Zr5N6 [C2/m, no. 12] | DFT-r2SCAN | degree of elongation of the equilibrium particle shape: 1.02 | flatness of the Wulff polyhedron: 1.01 | dominant facet family's share of the equilibrium crystal shape (ECS) area: 65 % | average surface energy γ_avg of the Wulff particle: 1.32 J m⁻² | nanoparticle formation energy (size 5 nm): -1.680 eV/atom | Wadell sphericity of the Wulff polyhedron: 0.82
CsMo3Cl7 [P-31c, no. 163] | r²SCAN+rVV10 | calculated direct gap E_g^dir: 3.01 eV | calculated E_g (with SOC): 3.00 eV
Ca5Sb3 [P6_3/mcm, no. 193] | r²SCAN+rVV10 (remark: the magnetic order is undecided) | maximum atomic magnetic moment μ_max: 0.07 μB | saturation magnetization: 0.04 T | magnitude of the spin polarisation P at the Fermi energy: 22 %
Sc6IrO12 [R-3, no. 148] | DFT-r2SCAN | bulk modulus B: 178 GPa
ordered BaHf0.125Ti0.875O3 [I4mm, no. 107] | HSE06 (on a learned potential's structures, which DFT didn't relax again where its forces were small, with any size correction from that potential's own relaxations, and in HSE06's lattice) (remark: here with no correction for the supercell's size) | V_O hopping barrier E_mig for the easiest percolating pathway at the HSE06 level: 0.63 eV
Li4Ca2MgSi2N6 [C2/m, no. 12] | r²SCAN+rVV10 | bulk modulus B: 112 GPa
MgInGaO4 [R3m], (10-11) surface | DFT-r2SCAN | surface energy per unit area: 1.2 J m⁻²
TaPd6Cu5 [Cmmm, no. 65] | DFT-r2SCAN | modulus of rigidity: 61 GPa | elastic modulus (E): 164 GPa
Nb6ReAu(211) surface [Pm-3, no. 200] | DFT-r2SCAN | surface energy per unit area: 2.7 J m⁻²
MgGa2GeN4 [I-42m, no. 121] | QSGW | calculated band-gap energy: 4.6 eV
Fe3Pt4Ga [Pmmm], (112) surface | DFT-r2SCAN | ΔE_O* (r2SCAN): -0.20 eV | ΔE_N* (r2SCAN): 0.10 eV | E_ads(N) − E_ads(O) (r2SCAN): 0.308 eV
TaBSe [R-3m, no. 166] | r²SCAN+rVV10, at 300 K with vibrations | r2SCAN volume at 300 K including vibrational effects: 15.17 Å³/atom
Fe2P-type Pd2Ge(11-21) surface | DFT-PBEsol | surface energy per unit area: 1.4 J m⁻²
La2GdO3 [P-3m1, no. 164] | r²SCAN+rVV10 | enthalpy of formation: -3.1 eV/atom
MnCo5Ga2 [I4/mmm, no. 139] | DFT-r2SCAN | net spin moment: 1.3 μB/atom
LaIn3 [Pm-3m, no. 221] | DFT-r2SCAN | volume: 27 Å³/atom
CaPd4Sn2(221) surface [P4_2/mnm, no. 136] | DFT-r2SCAN | surface energy per unit area: 1.0 J m⁻²
Mn3Co [Cmcm, no. 63], neutral cobalt-site vacancy, Co-rich chemical potentials | DFT-r2SCAN | E_form: 1.9 eV
Ba5In [C2/m, no. 12] | r²SCAN+rVV10 | maximum atomic magnetic moment μ_max: 0.17 μB | saturation magnetization: 0.00 T | magnitude of the spin polarisation P at the Fermi energy: 0.00 % | magnetic energy difference ΔE = E_other − E_FM (lowest-energy other order): -21 meV per magnetic atom
ZnSc2Se4 [Fd-3m] | DFT-r2SCAN | modulus of rigidity: 30 GPa | elastic modulus (E): 78 GPa
manganese(II) selenite (MnSeO3) [Pnma, no. 62] | DFT-HSE06 | calculated direct gap E_g^dir: 4.61 eV
GaRuO4 [Cmmm, no. 65] | DFT-r2SCAN | average surface energy γ_avg of the Wulff particle: 0.852 J m⁻² | dominant facet family's share of the equilibrium crystal shape (ECS) area: 59 % | flatness of the Wulff polyhedron: 2.94 | degree of elongation of the equilibrium particle shape: 1.13
BaBi3Fe3TiO12 [P1, no. 1] | DFT-r2SCAN | maximum atomic magnetic moment μ_max: 3.68 μB | saturation magnetization: 0.00 T | magnetic energy difference ΔE = E_other − E_FM (lowest-energy other order): -134.7 meV per magnetic atom
stannite-type CZSiS | DFT-r2SCAN | modulus of rigidity: 39 GPa | elastic modulus (E): 101 GPa
Li3PaS4 [P2/c, no. 13], nitrogen at the sulfur position | the study of a defect (r²SCAN, along one configuration coordinate) | full width at half-maximum (FWHM) of the defect-related PL band at 300 K: 0.45 eV | defect electron-phonon coupling strength (Huang-Rhys S): 16.6
Ba2BiInS5 [Cmc2_1, no. 36] | DFT-r2SCAN | crystal density: 5.04 g/cm³ | E_hull (compound itself excluded from the hull): -17 meV per atom | cohesive energy: 4.11 eV/atom; vs experiment: density 5.118 g/cm³ (single crystal, 293 K, X-ray density, single-crystal X-ray diffraction)
Cr7(PO4)6 [P-1, no. 2] | r²SCAN+U | maximum atomic magnetic moment μ_max: 3.13 μB | saturation magnetization: 0.00 T | magnetic energy difference ΔE = E_other − E_FM (lowest-energy other order): -18 meV per magnetic atom
V6IrGe(100) surface [Pm-3, no. 200], slab: large | learned potential, on a structure that it relaxed and DFT didn't | CO adsorption energy from a machine learning potential (structure relaxed with that potential, not DFT): -1.93 eV
K3AuI6 [P21/c] | r²SCAN+rVV10 | modulus of rigidity: 4 GPa | elastic modulus (E): 11 GPa
Cu2GeS3 [Imm2], neutral Cu vacancy, Cu-rich | DFT-r2SCAN | E_form: 0.5 eV
Tb2Ni2In [Cmmm, no. 65] | DFT-r2SCAN | enthalpy of formation: -0.6 eV/atom
Zn2GeSiP4 [I-4], Co on Si's site | the study of a defect (r²SCAN, against HSE06's band edges) | E_form (mid-gap Fermi level, growth conditions favoring the defect): 1.61 eV | ΔH_f of the defect at E_F = E_VBM + E_g/2 on its energetically preferred site, in its most favorable growth limit: 1.61 eV